Calculated properties

LAK on r2SCAN geometries run on amorphous In-Ga-Zn oxide (In:Ga:Zn = 1:4:1), H atom (neighbours Ga at 1.87 Å (which has 4 O); nearest O at 2.55 and 2.75 Å; H at 0.908 Å) at an O vacancy holding two H (charge +1; as H2; the missing O was bonded to 1 In and 2 Ga; nearest metals Ga at 2.1 Å, In at 2.5 Å, Ga at 2.6 Å, Ga at 2.9 Å and Ga at 3.4 Å) (remark: not checked against measurements; a learned potential made the glass; this form is never the stable one in HSE06) finished: isotropic ¹H hyperfine coupling = 270 MHz, principal ¹H hyperfine value (smallest in size) = 257 MHz, principal ¹H hyperfine value (middle in size) = 258 MHz, principal ¹H hyperfine value (largest in size) = 293 MHz
r2SCAN with semicore states run on non-crystalline In–Ga–Zn oxide with [In]:[Ga]:[Zn] = 3:1:2, O atom (bonded to 1 In, 1 Ga and 1 Zn at 1.82 to 2.08 Å), defect-free, quenched sample 5 (remark: such values missed their lab check; a learned potential made the glass) finished: quadrupole coupling C_Q of ¹⁷O = 5.61 MHz
r2SCAN meta-GGA run on amorphous InGaZnO4 (cooled at 3 K/ps), Zn atom (bonded to 4 O; 3.05 Å from the defect) at interstitial H (charge +1; as a hydroxyl; nearest metals Zn at 2.3 Å, In at 2.7 Å, In at 2.7 Å, In at 2.8 Å and Zn at 3.0 Å) (remark: not checked against measurements; a learned potential made the glass; without the cell's charged background, about 0.2 eV higher per unit of positive charge; with the core hole its sign may differ) finished: initial-state Zn 1s binding-energy shift (relative to its element's mean in the defect-free film) = 0.29 eV, initial-state Zn 1s binding-energy shift (relative to the same atom without the defect) = 0.10 eV
HSE06 on r2SCAN+rVV10 geometries run on TiO2 in its rutile form, (101) film at +3% biaxial strain, space group P1 (remark: not checked against measurements) finished: calculated band gap = 3.5 eV
rev-vdW-DF2 run on vacancy of N beside a vacancy of N in free-standing monolayer h-BN (remark: depends on the cell's size; not checked against measurements) finished: formation energy when neutral (from N2 gas) = 12.01 eV, formation energy when neutral (B-rich) = 6.91 eV, formation energy when neutral (N-rich) = 12.01 eV
r2SCAN+rVV10 run on β-Si3N4(0001) with NH2 and NH coverages of 6.0 and 6.0 nm⁻², etch step (*N)2(*NH)SiBr + HF(g) → (*N)2SiBrF···*NH2 (HF adding across the Si-N back bond (to *NH)), 1.50 nm² cell finished: Si-F distance at the transition state (a bond that the reaction forms) = 2.29 Å, N-H distance at the transition state (a bond that the reaction forms) = 1.06 Å, F-H distance at the transition state (a bond that the reaction breaks) = 1.47 Å, lower bound on the transition state's imaginary frequency = 306 cm-1
HSE06 on r2SCAN geometries run on amorphous In-Ga-Zn oxide (In:Ga:Zn = 1:1:2), O atom (bonded to 1 In and 3 Zn; 3.66 Å from the defect) at an O vacancy holding two H (charge +2; as one H on metal and a hydroxyl; the missing O was bonded to 3 In and 1 Zn; nearest metals Zn at 1.9 Å, In at 2.0 Å, In at 2.3 Å, In at 2.9 Å and Zn at 3.7 Å) (remark: such values missed their lab check; a learned potential made the glass) finished: quadrupole coupling C_Q of ¹⁷O = 1.94 MHz
r2SCAN meta-GGA run on Ti [P63/mmc], one hydrogen atom captured by a single vacancy, vacancies in equilibrium, under 1 bar of H2, if no compound forms (remark: not checked against measurements) finished: log10 of the solubility in H atoms per host atom (100 °C) = -23.3, log10 of the solubility in H atoms per host atom (400 °C) = -14.1, log10 of the solubility in H atoms per host atom (800 °C) = -9.9
HSE06-D3(BJ)//r2SCAN+rVV10 with a CCSD(T) cluster correction run on otherwise H-covered Si(001)-2×1 with unrebonded SB steps, reaction SiH2Cl* + H* → SiH2* + HCl(g) (elimination from an adsorbed fragment; the group's Cl leaves with the other site's H) at two neighbouring atoms of a step's edge (Si-SiH2Cl and Si-H), 4.73 nm² cell (remark: not checked against measurements; a lower path may exist) finished: activation barrier = 3.27 eV
RPBE run on Si-site B at the coincidence heterointerface of CoSi2(111) (Si termination) with TaN(0001) (WC prototype, N termination), one solute atom per 0.86 nm², matched at 7:12 surface cells, rotated by 10.9°, TaN strained by -2.2% and -2.2% (remark: not checked against measurements; an idealized interface, with no sites tried inside the TaN; a lower structure may exist; the clean interface may be only metastable; the solute relaxes over 1 Å off that site) finished: segregation energy from a substitutional site in bulk CoSi2 (negative if bound) (most stable site) = -0.97 eV
RPBE at r2SCAN's lattice run on wurtzite GaN, H–Fe defect pair (H_i–Fe_Ga), charge +1, C3v symmetry, local vibrational mode: the 3rd highest of 3, mostly of atoms other than the defect's H, in a phonon gap (remark: its lab check passed, but had no case like this) finished: harmonic wavenumber = 469 cm-1
LC-ωPBE-D3(BJ)/SMD//B3LYP-D4 with no outer waters run on aqueous conversion of [CrO2F2] (tetrahedral, singlet) to [CrO2F2(H2O)] (square pyramidal, singlet), balanced by liquid water (remark: not checked against measurements) finished: standard Gibbs energy change at 25 °C = 20.9 kJ/mol
r2SCAN meta-GGA run on GaBaGe [P63/mmc], r2SCAN structure finished: ballistic conductance per area (across the (0001) plane) = 0.267 ×10¹⁵ S/m², ballistic conductance per area (across the (10-10) plane) = 0.316 ×10¹⁵ S/m², ballistic conductance per area (across the (11-20) plane) = 0.316 ×10¹⁵ S/m², ballistic conductance per area (across the (10-11) plane) = 0.315 ×10¹⁵ S/m²
DFT (PBEsol) run on polar Pca2₁ phase of Hf0.5Zr0.5O2 with 6.25 cat.% La and compensating vacancies on 1.56% of O sites, stress-free, one quasi-random Hf15Zr15La2O63 cell, single domain, axis 1 the long one and 3 along the polarization as counted from fluorite (remark: not checked against measurements) finished: elastic constant C11 = 344 GPa, elastic constant C22 = 352 GPa, elastic constant C33 = 352 GPa, elastic constant C23 = 122 GPa, elastic constant C13 = 111 GPa, elastic constant C12 = 137 GPa
r2SCAN meta-GGA run on amorphous In-Ga-Zn oxide (In:Ga:Zn = 2:2:1), O atom (bonded to 2 In and 1 Ga; 2.20 Å from the defect) at interstitial H (charge -1; as H on metal; nearest metals Ga at 1.8 Å, In at 1.9 Å, Ga at 2.8 Å, In at 3.1 Å and In at 3.3 Å) (remark: such values missed their lab check; a learned potential made the glass; usually not the lowest form at this charge) finished: quadrupole coupling C_Q of ¹⁷O = 4.36 MHz, field-gradient asymmetry η = 0.52
PBE0-D3(BJ)//ωB97X-D3(BJ) run on gaseous RhHF2⁺, quartet, cation of: difluorohydridorhodium finished: electronic energy of the doublet relative to the quartet = 0.50 eV
r2SCAN on HSE06 geometries run on B4 ZnO, O-site Se (SeO), charge +1, spin 1/2, about C1 symmetry, nucleus: Se with 4 Zn at 2.38 to 2.49 Å, part of the defect and with the most spin (remark: the isotropic part lacks core polarization; in a test radical the isotropic part was over 25% off the all-electron value) finished: isotropic ⁷⁷Se hyperfine coupling a = 31.2 MHz, axial ⁷⁷Se hyperfine coupling b (A∥ = a + 2b) = 191 MHz
HSE06-D3//r2SCAN+rVV10 run on AlMe2Cl adsorbed on bare bixbyite In2O3(111), coverage 0.56 per nm², intact (remark: not checked against measurements; counts from the monomer, though the vapour can be largely dimers) finished: adsorption energy (negative if bound) = -3.19 eV
PBE0-D3(BJ)//ωB97X-D3(BJ) run on dissociative electron capture by gaseous SiF4 to give SiF3 + F⁻ (remark: not checked against measurements) finished: thermochemical threshold energy at 0 K = 3.52 eV
HSE06-D3(BJ)//r2SCAN+rVV10 run on amorphous Al2O3 with 7.2 OH per nm², reaction Si(nBu)(OH)3 → C4H11O3Si* + H* (by O-H scission; Si(nBu)(OH)3 = butyltrihydroxysilane), 1.11 nm² cell (remark: not checked against measurements; one patch of a glass that a learned potential made; the slab has a lower form) finished: reaction energy (from the separated reactants to the adsorbed products) = -1.60 eV
r2SCAN + Landauer transport run on RuAl (CsCl structure) Σ3 (112)[1-10] STGB containing Cu substituted for Al, 1.15 solute atoms per nm² (remark: this method missed its lab check on pure metals' clean boundaries; a lower, rearranged form isn't counted; may not be converged) finished: specific resistance added to the clean boundary's = 0.070 fΩ m², specific resistance = 0.725 fΩ m², mean electron reflection probability = 49.7 %, Landauer conductance per area = 0.6849 ×10¹⁵ S/m²
harmonic transition-state theory on r2SCAN+rVV10//rev-vdW-DF2 run on bond scission of adsorbed CF2O that gives CFO* and F* on rhodium (111) (remark: the same calculation in rev-vdW-DF2 missed its lab check on barriers; no saddle was found on the path; the slab's lower magnetic state isn't used) finished: log10 of the forward rate constant in s⁻¹ (200 °C) = 12.2, log10 of the forward rate constant in s⁻¹ (300 °C) = 12.5, log10 of the forward rate constant in s⁻¹ (400 °C) = 12.8, log10 of the backward rate constant in s⁻¹ (300 °C, per site at unit coverages) = 6.1, log10 of the reaction probability per collision from the gas (300 °C) = 0.0
ωB97M-V//PBE0-D3(BJ) run on gaseous Ag(acac), acac: acetylacetonato finished: ground-state spin multiplicity = 1
r2SCAN meta-GGA run on S interstitial at the asymmetric Σ75 (3 -4 0)/(2 -11 10) grain boundary in bcc Mo (52.2°), site ranked 3 of 93 from the most stable by a learned potential, 0.67 solute atoms per nm² finished: shortest S-Mo distance = 2.29 Å, Bader charge of the S solute = -1.30 e, Voronoi volume of the S solute = 12.9 Å³